Simulation summary

GLLB-SC predicts that ZnMgCd2SeTe3 in Pm (1/1 SL) has an electron effective mass of 0.12 m_0.
AM05 gives NbTaSrLi2O7 in P4/mmm (2/2 SL) an electron effective mass of 0.39 m_0.
DFT-PBEsol gives YScO3 in P-3m1 (2 + 2 superlattice) an electron effective mass of 1.03 m_0.
DFT-PBE predicts that ordered ZnSe0.5S0.5 in P-4m2 has an electron effective mass of 0.13 m_0.
DFT-PBE predicts that YScAl2N4 in Cm has an electron effective mass of 0.38 m_0.
PBEsol+SOC gives Al2GaInP4 in P-4m2 (1/1 SL) (remark: doubtful) an electron effective mass of 0.32 m_0.
GLLB-SC predicts that cubic perovskite ZrBaO3 has an electron effective mass of 0.58 m_0.
DFT-r2SCAN predicts that vacancy-ordered double perovskite SnCs2Br6 has an electron effective mass of 0.42 m_0.
DFT-PBE gives Cs4PdPtC4 in P-3m1 (2 + 2 superlattice) (remark: doubtful) an electron effective mass of 0.44 m_0.
optB88-vdW predicts that Sn2Ge2Se2TeS in Pm (1/1 SL) has an electron effective mass of 0.26 m_0.
DFT-PBE gives ZrHfGeSiO8 in P2 (2/2 SL) (remark: doubtful) an electron effective mass of 2.02 m_0.
DFT-PBE gives Lu2ScLaO6 in P3m1 (1/1 SL) an electron effective mass of 1.62 m_0.
PBE+rVV10L predicts that PdBrCl in P2/c (2/2 SL) has an electron effective mass of 0.69 m_0.
r2SCAN+D3(BJ) gives Na6BiP in P-6m2 (1 + 1 superlattice) an electron effective mass of 0.07 m_0.
DFT-PBE gives AlGaAsP in Pm (3/3 SL) an electron effective mass of 0.12 m_0.
DFT-PBE gives cubic AlLaO3 in Pm-3m an electron effective mass of 0.58 m_0.
DFT (LDA) predicts that TlPbI3 in Cmcm has an electron effective mass of 0.29 m_0.
DFT-PBE predicts that BiSbSe3 in Cc has an electron effective mass of 0.24 m_0.
DFT-PBEsol predicts that ordered Al0.5Ga0.5As in P3m1 (1/1 SL) has an electron effective mass of 0.07 m_0.
DFT-PBE gives ordered Al0.5Ga0.5N in P3m1 (3/3 SL) an electron effective mass of 0.25 m_0.
RPBE gives SnCsICl2 in P4/mmm an electron effective mass of 0.10 m_0.
DFT-PBEsol gives MoZnSrBaO6 in F-43m (1/1 SL) an electron effective mass of 1.48 m_0.
DFT-PBE gives InAlScYN4 in Cm (1/1 SL) an electron effective mass of 0.43 m_0.
DFT-PBE gives Li4TeSeO6 in P1 (1/1 SL) an electron effective mass of 1.10 m_0.